Computed values

SOGGA run on Hf6NiGa2 [P-62m], -1.5% uniaxial strain along [0001], other dimensions held finished: theoretical band gap = 0.0 eV
vdW-DF3-opt1 run on TaPt2S3Se3 [P3m1] finished: theoretical band gap = 0.0 eV
DFT (PBEsol) run on SnSiO4 [P312], -3% biaxial strain in the (0001) plane finished: theoretical band gap = 1.9 eV
hybrid DFT (HSE06) run on lead zirconium oxide [No. 38], +1.5% [001] uniaxial strain, lateral dimensions fixed finished: theoretical band gap = 3.7 eV
MS-B86bl run on ScCoZn [Imma] finished: theoretical band gap = 0.0 eV
rSCAN run on WTi2Al3 [No. 38] finished: theoretical band gap = 0.0 eV
hybrid DFT (HSE06) run on Al6N5As [R3], -1% biaxial strain in the (0001) plane finished: theoretical band gap = 3.4 eV
OFR2 run on NbMoSi [Pnma], at 5 GPa finished: theoretical band gap = 0.0 eV
hybrid DFT (HSE06) run on Ta3HfO8 [Cmmm] finished: theoretical band gap = 0.0 eV
DFT-LDA run on Al8P5As3 [No. 38], using the Al8P5Sb3 cell parameters finished: theoretical band gap = 1.4 eV
DFT (r2SCAN) run on CoRuP2 [No. 11], [010] axis strained uniaxially by +0.5% finished: theoretical band gap = 0.0 eV
DFT-LDA run on Ag4Zn3 [No. 139] finished: theoretical band gap = 0.0 eV